DFT results

- Sc2CuGa2 (P4/mbm), (100) surface, 6.4 Å film: DFT-PBEsol γ_surf 1.65 J/m²
- MgZn2P2 (P-3m1), (11-20) surface, 9.8 Å film: DFT-r2SCAN γ_surf 0.89 J/m²
- (110)-oriented WRu2Si surface (P4/mmm), 4.0 Å film: DFT-HSE06 (remark: doubtful: it includes the strain energy of another functional's geometry) γ_surf 2.94 J/m²
- (11-20)-oriented Sr2RhZn surface (R3m), 4.3 Å film: MACE-MPA-0 (machine-learned potential) γ_surf 0.52 J/m²
- (100)-oriented TaMo6 surface (I4/mmm), 4.7 Å film: DFT-HSE06 (remark: doubtful: it includes the strain energy of another functional's geometry) γ_surf 3.69 J/m²
- (100)-oriented AgZn2AlSe4 surface (I-42m), 8.6 Å film: DFT-HSE06 γ_surf 0.58 J/m²
- (010)-oriented NbWMo4 surface (Cmm2), 8.9 Å film: HSE12s+SOC (remark: doubtful: it includes the strain energy of another functional's geometry) γ_surf 3.29 J/m²
- (10-10)-oriented La4Au2Ag3 surface (P-3m1), 8.8 Å film: DFT-r2SCAN γ_surf 0.93 J/m²
- (10-10)-oriented 211 MAX phase Hf2AlC surface, 11.2 Å film: MACE-MPA-0 (machine-learned potential) γ_surf 2.33 J/m²
- (100)-oriented Zn2VO4 surface (C2/m), 10.2 Å film: DFT-PBEsol γ_surf 0.54 J/m²
- Y3PdZn3Ge2 (P-62m), (10-10) surface, 17.8 Å film: DFT-PBEsol γ_surf 1.48 J/m²
- RbSb2Se4 (P-1), (110) surface, 10.6 Å film: r2SCAN+D3(BJ)-ATM (remark: doubtful: it includes the strain energy of another functional's geometry) γ_surf 0.26 J/m²
- Pd6Au5In (Immm), (001) surface, 18.7 Å film: r2SCAN+SOC (remark: doubtful: it includes the strain energy of another functional's geometry) γ_surf 1.39 J/m²
- (100)-oriented YZn2Ga2 surface (I4/mmm), 8.1 Å film: SevenNet-0 (machine-learned potential) (remark: doubtful: the cells may differ in a second way, such as a distortion that only some of them made, so their differences needn't come from the stated change) γ_surf 0.82 J/m²
- (001)-oriented VMo2 surface (I4/mmm), 13.8 Å film: PET-OMat-S (machine-learned potential) γ_surf 3.36 J/m²
- (010)-oriented Fe4Pd3Ni surface (C2/m), 5.4 Å film: DFT-HSE06 (remark: doubtful: it includes the strain energy of another functional's geometry) γ_surf 1.69 J/m²
- (110)-oriented MgHfZrPd surface (P4mm), 9.2 Å film: PET-OMAD-S (machine-learned potential) γ_surf 1.51 J/m²
- (100)-oriented LaCuNiGe2 surface (P4/nmm), 8.4 Å film: DFT (LDA) (remark: doubtful: it includes the strain energy of another functional's geometry) γ_surf 1.53 J/m²
- (0001)-oriented Ta3W surface (R-3m), 4.7 Å film: DFT-r2SCAN γ_surf 3.17 J/m²
- (110)-oriented AgCu2Zn3 surface (P4/mmm), 4.0 Å film: r2SCAN+SOC γ_surf 1.22 J/m²
- SrSiAs2 (I-42d), (110) surface, 10.1 Å film: PET-OMAD-S (machine-learned potential) γ_surf 0.55 J/m²
- (001)-oriented VIr2 surface (I4_1/amd), 5.8 Å film: DFT-PBEsol γ_surf 3.70 J/m²
- (010)-oriented CsVCl6 surface (C2/m), 13.8 Å film: WC (remark: doubtful: it includes the strain energy of another functional's geometry) γ_surf 0.04 J/m²
- CaAuZn3 (Cmcm), (110) surface, 10.2 Å film: DFT-HSE06 (remark: doubtful: it includes the strain energy of another functional's geometry) γ_surf 0.73 J/m²
- (100)-oriented NbSn2 surface (I4/mmm), 5.4 Å film: HSEsol (remark: doubtful: it includes the strain energy of another functional's geometry) γ_surf 1.50 J/m²
- (110)-oriented Sc4PtIn3 surface (P4/mmm), 6.8 Å film: DFT-r2SCAN γ_surf 1.08 J/m²
- (001)-oriented NbWB surface (Cmcm), 7.9 Å film: DFT-PBEsol γ_surf 3.98 J/m²
- (001)-oriented ordered Ta0.8Nb0.2 surface (I4/m), 9.8 Å film: r2SCAN+SOC (remark: doubtful: it includes the strain energy of another functional's geometry) γ_surf 2.64 J/m²
- (10-10)-oriented HfAu2Al surface (P6_3/mmc), 7.6 Å film: DFT-PBEsol γ_surf 1.84 J/m²
- ScHf5C6 (C2/m), (010) surface, 14.7 Å film: DFT-PBEsol γ_surf 3.78 J/m²
- (110)-oriented Bi3Te2Se2 surface (C2/m), 4.2 Å film: DFT-HSE06 (remark: doubtful: it includes the strain energy of another functional's geometry) γ_surf 0.23 J/m²
- (10-10)-oriented Mo2PtC surface (P-3m1), 7.5 Å film: DFT-r2SCAN γ_surf 2.13 J/m²